Calculated properties

1. plutonium ruthenium boride (PuRu$_{3}$B$_{2}$) (space group P6/mmm, #191): r²SCAN volume magnetization μ$_{0M}$ 0.61 T, degree of spin polarisation at the Fermi energy 60 %
2. CsYCoBr6 (space group C2): r2SCAN+U+rVV10 volume magnetization μ$_{0M}$ 0.10 T